DFT results

Crystal & Symmetry & System & Functional & Remark & Result \\
\hline
Cu(111) (clean surface) & - & reaction [C6H4S]H* + RuO4 → [C6H4S]ORuO2(OH)* at a full inhibitor layer of benzenethiol (bound by PhSH → C6H5S* + ½ H2; 5.4 per nm²), cell footprint 1.48 nm², gas pressure set to 10 Pa & transition-state theory on optB88-vdW//r2SCAN+rVV10 & not checked against measurements; the adsorbed precursor is ionized, so this holds only at about one per cell; with estimated vibrations & log10(net TOF / s⁻¹) at 150 °C, without competing reactions -0.2; log10(net TOF / s⁻¹) at 250 °C, without competing reactions -0.2; log10(net TOF / s⁻¹) at 350 °C, without competing reactions -0.9 \\
reaction RhF3(g) + e⁻ → RhF2⁻(g) + F(g) & - & - & r2SCAN-D4//ωB97X-D3(BJ) & not checked against measurements & 0 K thermochemical threshold energy 0.54 eV \\
wurtzite Zn0.67Mg0.33O with Hf on 2.08% of the cation sites and compensating vacancies on 2.08% of the cation sites & - & stress-free, one quasi-random Zn30Mg16HfO48 cell & GGA-PBEsol & not checked against measurements & electromechanical coupling coefficient k_t² 18.8 % \\
Ti in place of one Si atom 1.4 Å below the Si-terminated MnP-type RhSi(011) surface & - & axes b < a < c & r2SCAN+rVV10 on rescaled rev-vdW-DF2 geometries & the same calculation in rev-vdW-DF2 missed its lab check on pure metals & Ti_Si defect formation energy with chemical potentials from solid Ti and solid Si 1.09 eV; solute segregation energy (zero at the corresponding site 4.2 Å deep, negative where this site is more stable) -0.04 eV \\
hydroxylated monoclinic ZrO2(-111), with 4.5 bridging OH per nm² & - & reaction O-H* + Hf(OtBu)4 → O-Hf(OtBu)3* + tBuOH (Hf(OtBu)4 = tetrakis(tert-butoxo)hafnium), 1.33 nm² cell, gas at 10 Pa & transition-state theory on ωB97M-V//r2SCAN+rVV10 & r2SCAN+rVV10 missed its lab check on sticking probabilities & log10 of the rate constant of the reverse reaction in s⁻¹ at 250 °C 12.8; log10 of the fraction of impinging molecules that react at 250 °C 0.0 \\
gas-phase ion-pair formation e⁻ + Ru(acac)2(CO) → Ru(acac)2⁻ + CO⁺ + e⁻ & - & acac: acetylacetonato & r2SCAN-D4//ωB97X-D3(BJ) & not checked against measurements & 0 K thermochemical threshold energy 14.74 eV \\
amorphous gallium zinc oxide with an atomic Ga:Zn ratio of 2:1 & - & O atom (bonded to 3 Ga; 2.85 Å from the defect) at an O vacancy holding two H (charge 0; as two H on metals; the missing O was bonded to 3 Ga; nearest metals Ga at 1.9 Å, Ga at 2.0 Å, Ga at 2.4 Å, Ga at 3.3 Å and Ga at 3.4 Å) & r²SCAN & not checked against measurements; a learned potential made the glass; with the core hole its sign may differ & O 1s XPS binding energy shift (initial-state approximation) referenced to the mean of all O sites in the defect-free film 0.60 eV; initial-state ΔBE(O 1s) vs. the same atom without the defect -0.02 eV \\
H2O adsorbate on a distorted, bare cubic TaN(100) slab & - & undissociated, 0.65 molecules/nm² & r2SCAN+rVV10 & the thin slab distorts; the surface is metastable, as it has a lower form; at best metastable, as a reacted form is lower in r2SCAN+rVV10 & energy cost of deforming the surface to its adsorbed geometry 0.07 eV; ΔE_def of the adsorbate 0.02 eV; adsorbate-surface interaction energy E_int at the adsorbed geometry -1.16 eV; nonlocal dispersion contribution to the adsorption energy -0.15 eV; ΔZPVE upon adsorption 0.10 eV; maximum harmonic frequency of the adsorbate 3724 1/cm \\
diffusion of subsurface C toward the Si-terminated Mo3Si(110) surface & - & areal density 1.5 C atoms/nm², from the strongest binding site no more than 2.15 Å below the surface to the strongest one on it & r2SCAN+rVV10 + harmonic transition-state theory on rescaled rev-vdW-DF2 geometries and vibrations & not checked against measurements & log₁₀(k/s⁻¹) at 200 °C 6.7; log₁₀(k/s⁻¹) at 300 °C 7.9; log₁₀(k/s⁻¹) at 400 °C 8.7 \\
the gas-phase dissociative ionization e⁻ + Rh(iPr-amd)(CO)2 → Rh(CO)2 + iPr-amd⁺ (rearranged) + 2 e⁻ & - & iPr-amd: N,N'-diisopropylacetamidinato & PBE0-D3(BJ)//ωB97X-D3(BJ) & not checked against measurements & 0 K thermochemical threshold energy 9.47 eV \\
the first intermediate in the aqueous cleavage of the Si-N bond of Si(NHSiH3)(NH2)2-NH2 (a cluster model of silicon nitride) by acid hydrolysis with H3O⁺ & - & 3 further explicit waters, etchant at 1 mol/L, associative path; at this point: adduct & B3LYP-D4/C-PCM & - & silicon–nitrogen separation along the bond to the leaving group 1.962 Å; interatomic distance between Si and O in the new bond 1.946 Å; angle subtended at the central atom by the added group and the leaving group 177 ° \\
the gas-phase dissociative electron attachment e⁻ + AlMe2(vinyl) → AlMe(vinyl)⁻ + CH3 & - & - & CCSD(T)//ωB97X-D3(BJ) & not checked against measurements & 0 K thermochemical threshold energy 2.47 eV \\
AlMe2(OiPr) adsorbed on TiN(111), with a full layer of O in the places of the next N, and H on one O in three & - & undissociated, 1.08 molecules/nm² & r2SCAN+rVV10 & an idealized termination; at best metastable, as a reacted form is lower in r2SCAN+rVV10 & energy cost of deforming the surface to its adsorbed geometry 0.01 eV; ΔE_def of the adsorbate 0.01 eV; adsorbate-surface interaction energy E_int at the adsorbed geometry -0.72 eV; nonlocal dispersion contribution to the adsorption energy -0.41 eV \\
surface-bound CH3CH2CHC on aluminum-terminated RuAl(100) & - & - & optB88-vdW//rev-vdW-DF2 & the same calculation in rev-vdW-DF2 missed its lab check & formation energy ΔE_f with respect to gaseous CH4 and H2 4.03 eV \\
the reaction HI* → H* + I* on Mo/N-terminated β-Mo2N(001) & - & - & harmonic transition-state theory on optB88-vdW//rev-vdW-DF2 & the same calculation in rev-vdW-DF2 missed its lab check on barriers & log10 of the rate constant of the forward reaction in s⁻¹ at 200 °C 11.7; log10 of the rate constant of the forward reaction in s⁻¹ at 300 °C 11.9; log10 of the rate constant of the forward reaction in s⁻¹ at 400 °C 12.1; log10 of the reverse reaction rate per site in s⁻¹ at unit coverages and 300 °C -7.9; log10 of the reactive sticking coefficient at 300 °C 0.0 \\
cubic titanium trifluoride & Pm-3m & - & optB88-vdW//rev-vdW-DF2 & open d shells are described poorly without a U; only collinear orders in a small cell were searched & total magnetic moment per formula unit 1 μ_B; maximum atomic magnetic moment μ_max 0.92 μ_B \\